Simulation summary

MACE-MPA-0 (machine-learned potential) run on Ge3Si7 in R3m, rhombohedral, at 6 GPa finished: mean atomic volume = 20.0 Å³ per atom
GFN1-xTB (tight binding) run on WNbS4 in Cm, monoclinic, biaxially strained by +1.2% in the (100) plane finished: electronic density of states near the Fermi level (within about 0.2 eV) = 0.760 states/eV per atom, E_strained − E_unstrained = 2.966 meV per atom, half-trace of the in-plane stress tensor (compression negative) = 2.127 GPa
PET-MAD-S 1.6 (machine-learned potential) run on alpha-tin in Fd-3m, cubic, -1.5% strain applied along the [111] axis finished: E_strained − E_unstrained = 1.585 meV per atom, uniaxial stress σ (positive in tension) = -0.949 GPa
LDA run on GeBiSbTe4 in R3m finished: elastic stiffness coefficient c44 = 36.87 GPa
PBEsol run on Zn8S2Se3Te3 in Pm, monoclinic, biaxially strained by -1.5% in the (001) plane (remark: doubtful: the gap is so narrow that the bands may be inverted) finished: harmonic mean of the directional hole effective masses = 0.189 mₑ
optB86b-vdW+U run on MnLi2N2 in P-3m1, trigonal, +1.5% strain applied along the [1-100] axis finished: highest spin moment of any atom = 3.319 Bohr magnetons
LDA run on barium aluminum tantalate in P4/mmm, tetragonal (remark: doubtful) finished: electron effective mass = 0.40 mₑ
MACE-MPA-0 (machine-learned potential) run on wurtzite tin carbide finished: minimum optical phonon frequency ω_min at the Γ point (imaginary modes negative) = 86.28 cm-1
PET-OMAD-S (machine-learned potential) run on AgPd6AuSn4 in C2/m, -2% biaxial strain in the (001) plane finished: mean atomic volume = 16.8 Å³ per atom
r2SCAN run on CoPt3Ni2Si3 in I-4m2 finished: lattice parameter a = 3.947 Å, lattice constant c = 16.64 Å, theoretical density = 10.84 g/cm3, average nearest-neighbor distance = 2.395 Å
PBEsol run on Ta3Nb4TiC4 in P3m1 finished: theoretical density = 10.29 g/cm3, average nearest-neighbor distance = 2.170 Å, lattice parameter a = 3.092 Å, lattice constant c = 19.70 Å, average distance from the Ti site to its 3 nearest neighbors = 2.139 Å
PBEsol run on Pd4GeSi in C2/m, monoclinic, at 6 GPa finished: lattice parameter a = 7.079 Å, lattice parameter b = 3.900 Å, lattice constant c = 7.113 Å, theoretical density = 9.645 g/cm3, average nearest-neighbor distance = 2.421 Å, average distance from the Pd site to its 10 nearest neighbors = 2.680 Å
MACE-MPA-0 (machine-learned potential) run on AlGaP2 in P-4m2, tetragonal, at 1.5 GPa finished: minimum optical phonon frequency ω_min at the Γ point (imaginary modes negative) = 114.6 cm-1
r2SCAN run on FeRu3PtNi3 in P-4m2 finished: electronic density of states near the Fermi level (within about 0.2 eV) = 1.022 states/eV per atom, spin polarization ratio near the Fermi energy = -12.09 %, highest spin moment of any atom = 2.871 Bohr magnetons
rSCAN run on Ta2S5 in I4/mmm, tetragonal finished: electronic density of states near the Fermi level (within about 0.2 eV) = 0.413 states/eV per atom
r2SCAN+rVV10 run on MgGe2SnO5 in P3m1, trigonal finished: mean atomic volume = 14.8 Å³ per atom